First-principles data

Calculations on Tl3SnF5 (Cmcm) with r²SCAN yield a formation energy of -2.07 eV per atom.

Calculations on WGeP (C2/m) with r²SCAN yield a formation energy of -0.16 eV per atom.

With r2SCAN+U+rVV10, we obtain for RbTiCl3 (Pm-3m) a formation energy of -2.05 eV per atom. Experimentally, RbTiCl3 (phase not stated) has a formation enthalpy of -246.6 kcal/mol.

With r²SCAN, we obtain for KAgAc2Se4 (R-3m) a formation energy of -1.78 eV per atom.

Calculations on LaPtP (P-6m2) with GGA-PBEsol yield a formation energy of -1.41 eV per atom.

Calculations on NaBeP (Pnma) with LAK yield a formation energy of -0.43 eV per atom.

Calculations on Ac2NiFeO6 (Fm-3m) with r²SCAN yield a formation energy of -2.64 eV per atom.

Calculations on LaIrSi (P4/nmm) with r2SCAN+rVV10 yield a formation energy of -1.00 eV per atom.

Calculations on Rb2Pt6Hg (P-3m1) with r²SCAN yield a formation energy of 0.15 eV per atom.

With r²SCAN, we obtain for SrNiRuAs2 (P4/nmm) a formation energy of -0.74 eV per atom.

Calculations on Tl2BaF4 (I4/mmm) with GGA-PBE yield a formation energy of -2.66 eV per atom.

With r²SCAN, we obtain for ThTi2N4 (P21/m) a formation energy of -1.68 eV per atom.

Calculations on K2Nb2MoO9 (Cm) with r²SCAN yield a formation energy of -2.57 eV per atom.

With HSE, we obtain for CuNiTe2O8 (P21/c) a formation energy of -0.98 eV per atom.

Calculations on FeTi(BO3)2 (P-3) with r2SCAN+U yield a formation energy of -2.56 eV per atom.

With r2SCAN+U, we obtain for Sr2FeOsO6 (Fm-3m) a formation energy of -2.30 eV per atom.